Calculated properties

| compound | space group | system | theory | remark | result |
|---|---|---|---|---|---|
| rutile MgF2 | - | argon interstitial defect, Δμi = 0 for all elements, relative to the elemental phases | r2SCAN with HSE06 band edges | a lower state may be missing; not checked against measurements | formation energy with the Fermi level at midgap 4.92 eV; defect charge state q (EF at midgap) 0.00 e |
| hexagonal GaN | - | tungsten interstitial defect, charge +1, spin 1/2, about Cs symmetry, nucleus: N with 3 Ga at 1.96 to 2.00 Å and 1 W at 2.15 Å, 2.15 Å from the atom with the most spin, mean of 2 alike | HSE06 | - | isotropic ¹⁴N hfcc 4.09 MHz; ¹⁴N anisotropic hyperfine constant b (A∥ = a + 2b) 3.42 MHz; quadrupolar coupling constant CQ for nitrogen-14 -0.91 MHz; electric field gradient asymmetry parameter 0.39; Voronoi spin population of the atom 0.066 electrons; site-projected net spin of s character (PAW sphere) 0.002 electrons |
| a-SiO2/ML-MoS2 | - | S vacancy with added 2 F (charge -1; spin moment 1 μB; 0.7 Å into the monolayer MoS2 from the interface; nearest its centre are F at 1.6 Å, S at 2.0 Å and O at 2.1 Å) in a stack | PBEsol on HSE06+D3(BJ) geometries | atoms' shifts narrowly missed their lab check; one small model of the interface; includes a wider rearrangement of the stack; atoms move off their sites | initial-state contribution to the defect-induced S 2p binding-energy shift of an atom 2.0 Å from the defect's center -0.28 eV; initial-state contribution to the defect-induced O 1s binding-energy shift of an atom 2.1 Å from the defect's center -1.51 eV; initial-state contribution to the defect-induced Mo 3d binding-energy shift of an atom 2.6 Å from the defect's center -0.06 eV; initial-state contribution to the defect-induced S 2p binding-energy shift of an atom 2.8 Å from the defect's center -0.30 eV; initial-state contribution to the defect-induced O 1s binding-energy shift of an atom 2.8 Å from the defect's center -0.76 eV; initial-state contribution to the defect-induced S 2p binding-energy shift of an atom 2.9 Å from the defect's center -0.30 eV |
| single H substituting for one O in amorphous Sn–Zn oxide of composition Sn:Zn = 1:1 | - | - | HISS | a learned potential made the glass; not checked against measurements; in r2SCAN it would probably ionise first at some sites | σ_sites of the minimum single-hop barrier for H moving from a metal to a hydroxyl, q = +1 0.39 eV |
| NiSi2 | #225 | hydrogen interstitial defect, in equilibrium with H2 at 1 bar, compound phases excluded | r2SCAN+rVV10 on rescaled r2SCAN geometries | not checked against measurements | log10 of the hydrogen solubility (atoms per host atom) at 100 °C -25.7; log10 of the hydrogen solubility (atoms per host atom) at 400 °C -15.8; log10 of the hydrogen solubility (atoms per host atom) at 800 °C -10.9 |
| reaction Co(Me-amd)2* → Co(CH3NC(CH2)NCH3)(Me-amd)* + H* on Si-terminated CoSi2(111) precovered with 6.1 Co per nm² | - | 1.49 nm² cell, Me-amd: N,N'-dimethylacetamidinate | harmonic transition-state theory on r2SCAN+rVV10//rev-vdW-DF2 | the same calculation in rev-vdW-DF2 missed its lab check on clean surfaces' barriers; may include the slab's own magnetism; the program warned about an electronic state; may be too fast, as any rise to the separated fragments isn't counted; may be bound too weakly, as this method favours another spin | base-10 logarithm of the forward reaction rate constant in s⁻¹ at 200 °C 5.1; base-10 logarithm of the forward reaction rate constant in s⁻¹ at 300 °C 6.3; base-10 logarithm of the forward reaction rate constant in s⁻¹ at 400 °C 7.2; log₁₀ of the surface reaction probability per collision from the gas phase at 300 °C 0.0 |
| Mo(110)–monoclinic HfO2(010)–Mo(110) junction with O added at an areal density of 5.6 nm⁻² | - | O atom (bonded to 1 Al at 2.06 Å and 3 Hf at 2.08 to 2.23 Å; bonded to the added Al; 4.4 Å into the monoclinic HfO2(010) from the electrode's outer plane) at Al on Hf's site (3.3 Å into the monoclinic HfO2(010) from the electrode's outer plane) in a stack | r2SCAN ΔSCF | atoms' shifts narrowly missed their lab check; one small model of the interface; atoms move off their sites | ΔBE (O 1s, same atom, with defect minus without) -0.19 eV |
| initially bare Cu(111), then modified (added F: 6.1 per nm²) | - | recoil ejection of Cu from the surface, kick along the outward normal to the Cu atom, which has 9 Cu-Cu and 1 Cu-F bonds to the surface and lies 1.44 Å below the highest atom, 0.66 nm² cell at 0 K | r2SCAN molecular dynamics | not checked against measurements | estimated kinetic energy remaining in the outward motion of Cu once free of the surface, given a recoil of 6.055 eV 0.42 eV; estimated kinetic energy remaining in the outward motion of Cu once free of the surface, given a recoil of 6.618 eV 0.95 eV |
| α-cristobalite SiO2(101) with 4.9 single silanols per nm² | - | Si atom (in a molecule with no bond to the surface; bonded to O and 3 C) of intact adsorbed SiMe3(OH), coverage 0.61 per nm² | r2SCAN on r2SCAN+rVV10 geometries | - | initial-state Bader charge of Si (no core hole) 2.89 e; final-state Bader charge of Si, including the core-hole charge 2.18 e; number of electrons gained by the adsorbate on core-hole formation from Bader analysis, which overestimates the charge transfer 0.06 |
| solution-phase (water) cleavage of Ge-H in cluster GeH(SiH3)2-H representing SiGe, by H2O aided by NH3 | - | 3 more waters included explicitly, 1 mol dm⁻³ etchant, proceeds directly with no adduct | r2SCAN-D4/SMD//B3LYP-D4 | this method missed its lab check; ωB97M-V's barriers for Ge and SiGe are far above those from measured etch rates | Gibbs energy of activation at 25 °C taken as the largest increase from the reactants or any preceding minimum 127.0 kJ mol⁻¹; common logarithm of the transition-state theory (TST) rate per bond per second in 1 molar etchant at 25 °C -9.4 |
| O vacancy with 2 N in place of 2 O beside it near the interface of HfO2 on Si(001) | - | 0.3 Å into amorphous HfO2 from interface 1, the upper Si(001) face against HfO2 | r2SCAN | one site in one model; a metastable level in HSE06; includes a wider rearrangement of the stack; its rebonding leaves an atom further out short of a bond; the same calculation in HSE06 missed its lab check | (-1/-2) charge transition level above the Si VBM 0.69 eV |
| the reaction Mo(NH3)Cl5* → Mo(NH2)Cl5* + H* on Mo/N-terminated β-Mo2N(001) | - | - | RPBE//rev-vdW-DF2 | this method puts whole depositions too far uphill | surface reaction energy ΔE, each adsorbate in its own cell 0.17 eV |
| zincite (ZnO) | - | vacant zinc site complexed with a silver atom occupying a zinc lattice site, q = 0, S = 1/2, approximate Cs symmetry | PBEsol on HSE06 geometries | not a gapped ground state in this method | total silver spin population 0.00 electrons; total oxygen spin population 0.88 electrons; total zinc spin population 0.13 electrons |
| BN | #216 | manganese atom occupying a boron lattice site, charge +2, spin 1, about Td symmetry, nucleus: B with 4 N at 1.55 to 1.56 Å, 5.13 Å from the atom with the most spin, mean of 12 alike | r2SCAN on HSE06 geometries | - | e²qQ/h for ¹¹B 0.18 MHz; Voronoi spin population of the atom 0.000 electrons |
| Ca-doped rocksalt ZnS with 41.7% of the cation sites substituted | - | no applied stress, one SQS realization with cell contents Zn28Ca20S48 | HSE06 on r2SCAN+rVV10 geometries | this method missed its lab check | computed band gap Eg (counting any defect levels) 3.2 eV |
| Si2H6 adsorbed on Ni/Si-terminated NiSi(111) precovered with 2.6 PF3 per nm² | - | 1.16 nm² cell | optB88-vdW//rev-vdW-DF2 | the same calculation in rev-vdW-DF2 missed its lab check on clean surfaces; an adsorbed state may be short-lived; it binds differently on the clean surface | adsorption energy difference from the bare surface (positive if weaker) -0.20 eV |